rock-salt LaSb by PBEsol -> average Fermi velocity 5.081 10⁵ m/s, Hill-averaged shear modulus GH 31.12 GPa, E_Hill 79.02 GPa, single-crystal elastic constant C11 144.1 GPa, single-crystal elastic constant C12 13.66 GPa, single-crystal elastic constant C44 18.01 GPa
monoclinic ordered Ga0.5Al0.5 in C2/m, no. 12, +3% isotropic strain within the (001) plane by LDA -> average Fermi velocity 12.96 10⁵ m/s
4H-Ag, initialized in the P63/mmc phase by LDA (remark: doubtful) -> average Fermi velocity 13.61 10⁵ m/s
cubic V2MoRu in Fm-3m, no. 225, pressure: 3 GPa by r2SCAN (remark: doubtful) -> average Fermi velocity 3.095 10⁵ m/s